Simulation summary

4H-SiC, H$_{i}$–B$_{C}$ center, C_k site, net magnetic moment 1 μB when the charge is -1 and 0 μB when it is -2 by r²SCAN (remark: one charge is never the lowest (negative U); the pair isn't bound at some charges) -> generalized coordinate change ΔQ, charge states -1/-2 1.75 amu^½ Å, largest atomic displacement between the -1 and -2 charge states 0.91 Å